DFT results

r²SCAN gives TiHfCN [P4/mmm] (-2.4% biaxial strain in the (100) plane) a volume of 10.7 Å³/atom.

EAM (force field) predicts that PtAg2Cu3 [P4mm] (remark: doubtful: it relaxed to a cell whose proportions differ from the given one's by over 8%) has a volume of 14.1 Å³/atom.